Calculated properties

When a missing O atom in sapphire (alumina) (charge +1, spin 1/2, about C2 symmetry, nucleus: Al with 5 O at 1.84 to 1.95 Å, with the most spin, mean of 2 alike) is calculated with DD-PBE0 on HSE06 geometries, the ²⁷Al nuclear quadrupole coupling constant (NQCC) is 7.36 MHz and the Voronoi spin population of the atom is 0.219 electrons.